Calculated properties

- amorphous SiO2 with 4.1×10¹⁴ OH/cm², reaction O-H* + Ru(PhEt)(Et-chd) → O-Ru(PhEt)(Et-chd·H)* (Ru(PhEt)(Et-chd) = (1-ethyl-1,4-cyclohexadiene)(ethylbenzene)ruthenium) at a full inhibitor layer of (dimethylamino)trimethylsilane (bound by SiMe3(NMe2) + H* → SiC3H9* + C2H7N; 2.8 per nm²), less one molecule per cell,, 1.45 nm² cell: r2SCAN+rVV10 (remark: an unconfirmed saddle; one patch of a glass that a learned potential made; the slab has a lower form) reacting H-C distance at the transition state 1.38 Å, reacting Ru-O distance at the transition state 3.27 Å, reacting O-H distance at the transition state 1.70 Å, reacting Ru-C distance at the transition state 2.21 Å